First-principles data

HSE06 predicts that CeNa2Cs2O4 [C2/m, No. 12] has a computed least direct gap of 4.14 eV and a computed band gap with spin-orbit coupling of 4.02 eV. r2SCAN+rVV10 gives UY2K2Se6 [C2/m, No. 12] a computed least direct gap of 0.98 eV and a computed band gap with spin-orbit coupling of 0.81 eV. HSE06 predicts that C17H16O4S [Cc, No. 9] has a computed least direct gap of 4.44 eV and a computed band gap with spin-orbit coupling of 4.42 eV. r2SCAN+rVV10 gives PtSr2Cl8 [C2/m, No. 12] a computed least direct gap of 1.96 eV and a computed band gap with spin-orbit coupling of 1.91 eV. HSE06 predicts that CeFrCl5 [Immm, No. 71] has a computed least direct gap of 2.95 eV, a computed band gap with spin-orbit coupling of 2.79 eV and a computed least direct gap with spin-orbit coupling of 2.79 eV. HSE06 predicts that CsSbBrF3 [P-1, No. 2] has a computed least direct gap of 5.03 eV, a computed band gap with spin-orbit coupling of 4.81 eV and a computed least direct gap with spin-orbit coupling of 4.95 eV. HSE06 predicts that AgSr2SbO6 [P2_1/c, No. 14] has a computed least direct gap of 2.65 eV, a computed band gap with spin-orbit coupling of 2.51 eV and a computed least direct gap with spin-orbit coupling of 2.65 eV. r²SCAN predicts that YbGdS3 [Cmcm, No. 63] has a computed least direct gap of 0.18 eV and a computed band gap with spin-orbit coupling of 0.06 eV. r2SCAN+U+rVV10 predicts that CrMn3O8 [R-3m, No. 166] has a computed least direct gap of 0.83 eV. r²SCAN predicts that SnLi2SiS4 [Cm, No. 8] has a computed least direct gap of 2.51 eV and a computed band gap with spin-orbit coupling of 2.29 eV. r2SCAN+rVV10 gives Np2CeK3Se6 [C2/m, No. 12] a computed least direct gap of 0.80 eV. HSE06 gives KHgI3·H2O [Pna2_1, No. 33] a computed least direct gap of 2.63 eV, a computed band gap with spin-orbit coupling of 2.34 eV and a computed least direct gap with spin-orbit coupling of 2.34 eV. r2SCAN+rVV10 predicts that TiMnK2S4 [Fddd, No. 70] has a computed least direct gap of 1.48 eV. HSE06 predicts that KNiAu3(CN)6 [P312] has a computed least direct gap of 2.87 eV and a computed band gap with spin-orbit coupling of 2.59 eV. HSE06 predicts that InScPbBr6 [P312, No. 149] has a computed least direct gap of 3.37 eV, a computed band gap with spin-orbit coupling of 3.03 eV and a computed least direct gap with spin-orbit coupling of 3.15 eV. HSE06 predicts that CdNa4H6 [Cc, No. 9] has a computed least direct gap of 5.28 eV and a computed band gap with spin-orbit coupling of 5.12 eV.